First-principles data

Sr2B5O9(OH)·H2O (P1), F on O's site, site 1a at 0.85 0.21 0.21, in the growth that favours it most by r²SCAN with HSE06 band edges → energy of defect formation with the Fermi level at the gap centre 1.72 eV
cubic cesium potassium antimonide, Sb-site Te (Te_Sb) by r²SCAN+rVV10 with HSE06 band edges (remark: further charges may be stable) → donor level (+1/0) above E_v 1.76 eV, donor level (+1/0) below E_c 0.01 eV
Ta0.5V1.5O5 (C2/c), random alloy by r²SCAN → mixing energy 13.0 meV/atom, regular-solution coefficient of the mixing energy 0.242 eV per shared site, ρ_calc 5.47 g/cm³, unit-cell volume increase over the Vegard value 0.8 %
huanzalaite (magnesium tungstate), Mg-site Li (Li_Mg), in the growth that favours it most by r²SCAN with HSE06 band edges (remark: further charges may be stable) → energy of defect formation with the Fermi level at the gap centre 0.44 eV
ZnHoCsTe3 (#63), Zn-site Al (Al_Zn) by DD-RSH-CAM (remark: 4f levels left out) → transition level (+1/-1) above E_v 2.19 eV, transition level (+1/-1) below E_c 0.24 eV
high-pressure clinoenstatite (magnesium metasilicate) (#15), (010) facet, terminated by MgO2 over MgSi2O2, from the bulk band edges by r²SCAN → conduction band minimum below the vacuum level 1.80 eV
Cu2CdGeSeS3 (Cm), (11-2) surface, ending in Cu over S, from the bulk band edges by HSE06 → E_vac − E_VBM 5.80 eV
NbLa3O7 (#63), (001) facet, terminated by 2 O over LaNb, from the bulk band edges by r²SCAN → conduction band minimum below the vacuum level 2.74 eV
Be2GeSiP4 (#82), Ge monovacancy (V_Ge) by r²SCAN with HSE06 band edges (remark: further charges may be stable) → double donor level (+2/+1) above E_v 0.27 eV, double donor level (+2/+1) below E_c 1.31 eV, donor level (+1/0) above E_v 0.82 eV, donor level (+1/0) below E_c 0.76 eV
Ni5Pr (#191), (10-11) facet, terminated by half a plane of Ni over Ni and PrNi2 by r²SCAN → specific surface energy 2.05 J/m2
RhAsO4 (I41md), (110) surface, ending in 2 O over RhAs by r²SCAN → calculated surface gap 0.25 eV
CuAl2-type Ta2Ni (I4/mcm), (101) surface, ending in Ta over Ni by r²SCAN → Δz of surface Ta (positive away from the slab center) -0.20 Å
CsI, I migration by the vacancy mechanism, CsCl-type, charge +1 by r²SCAN (remark: not checked against measurements) → migration barrier for a nearest-neighbor hop of 4.62 Å 0.33 eV
GaN (gallium nitride), P–C complex (P_N–C_Ga) by HSE06 (remark: C_Ga–P_N(+5) may not be converged; C_Ga–P_N can rearrange into a lower defect) → binding energy of the complex (p-type limit, E_F = E_v, positive if bound) 2.81 eV
CaSr2I6 (#12) by r²SCAN+rVV10 → depth of the monolayer conduction band minimum below the vacuum level 2.60 eV, out-of-plane distance between a layer's outermost nuclei 3.68 Å, relaxation strain of the exfoliated layer -0.2 %, bulk layer spacing d 6.98 Å, shortest interlayer contact 4.26 Å
zinc-blende boron nitride, H–Si complex (H_i–Si_B) by HSE06 → binding energy of the complex (Si_B^+1 + H_i^+1 ⇌ (Si_B–H_i)^+2, positive if bound) -0.68 eV, binding energy of the complex (Si_B^+1 + H_i^-1 ⇌ (Si_B–H_i)^0, positive if bound) 2.26 eV
InScBa2S5 (#36), (010) facet, terminated by S over InS, from the bulk band edges by HSE06 → E_vac − E_VBM 6.56 eV
MgCN2 (magnesium cyanamide) (#166), neutral C monovacancy (V_C), C-rich by r²SCAN → unrelaxed E_form 8.97 eV, Δμ_tot 2 μB
ScY5N6 (#12), N-site O (O_N), site 8j at 0.24 0.34 0.75, in the growth that favours it most by r²SCAN with HSE06 band edges (remark: Its formation energy is below zero at every Fermi level, so either the crystal takes up this defect in bulk, or a competing phase that would limit it isn't listed) → energy of defect formation with the Fermi level at the gap centre -1.30 eV
Hf4Ca3SrO12 (#6), Hf on the Ca site (Hf_Ca), site 1a at 0.48 0 0.51 by HSE06 (remark: further charges may be stable) → double donor level (+2/+1) above E_v 5.58 eV, double donor level (+2/+1) below E_c 0.49 eV, donor level (+1/0) above E_v 5.69 eV, donor level (+1/0) below E_c 0.38 eV
Cu2BaO2 (#141), Cu on the Ba site (Cu_Ba) by DD-RSH-CAM → triple acceptor level (-2/-3) above E_v 3.21 eV, triple acceptor level (-2/-3) below E_c 0.31 eV
CaZn3.7Pt1.3 (P6/mmm), random alloy by r²SCAN → volume per atom 17.3 Å^3/atom
BaMoO4 (barium molybdate) (#141), (101) facet, terminated by Ba over 2 O by r²SCAN → specific surface energy 0.47 J/m2
Bi2CaO4 (#15), O-site N (N_O), site 8f at 0.22 0.18 0.16 by r²SCAN with HSE06 band edges → ZPL position for electron capture by a center of charge 0 2.09 eV, lattice relaxation energy for electron capture by the 0 charge state 0.85 eV, avg. phonon energy (e⁻ capture at q = 0) 41 meV, lower bound to the Huang-Rhys S factor for electron capture at a centre in charge state 0 20.5, configuration-coordinate crossing-point barrier for electron capture by the 0 charge state 0.46 eV, E_em (radiative e⁻ capture, initial charge 0) 1.24 eV
AlAsO4 (aluminum arsenate) (#152), O-site N (N_O), site 6c at 0.12 0.71 0.79, in the growth that favours it most by r²SCAN with HSE06 band edges → formation energy at the VBM for charge state +1 2.78 eV, formation energy at the VBM for charge state 0 4.24 eV, formation energy at the VBM for charge state -1 7.91 eV
SnBa (#63), (001) facet, terminated by half a plane of SnBa over SnBa by r²SCAN → mean of the two principal surface stresses (tension positive) 0.6 N/m
CaCN2 (R-3m), La on Ca's site by r²SCAN with HSE06 band edges (remark: further charges may be stable) → transition level (+1/-1) above E_v 3.86 eV, transition level (+1/-1) below E_c 0.96 eV
Ta5NbC6 (C2/m), (131) surface, ending in Ta5NbC6 over Ta5NbC6 by r²SCAN → mean of the two principal surface stresses (tension positive) 4.7 N/m
BaSeF6 (#166), (10-10) facet, terminated by F over 2 F and BaSe, from the bulk band edges by r²SCAN → E_vac − E_VBM 6.78 eV
Au2Sr4BaO8 (#139), Sr monovacancy (V_Sr) by r²SCAN with HSE06 band edges (remark: further charges may be stable) → number of unpaired spins in charge state -1 1, number of unpaired spins in charge state -2 0.00
Ga2Sc (#74), (011) facet, terminated by ScGa over Ga by r²SCAN → mean of the two principal surface stresses (tension positive) 0.8 N/m
In4CdP4Se (#160), P monovacancy (V_P), site 3a at 0 0 0.05 by r²SCAN+rVV10 with HSE06 band edges (remark: further charges may be stable) → transition level (+3/+1) above E_v 0.15 eV, transition level (+3/+1) below E_c 1.10 eV, transition level (+1/-1) above E_v 1.01 eV, transition level (+1/-1) below E_c 0.24 eV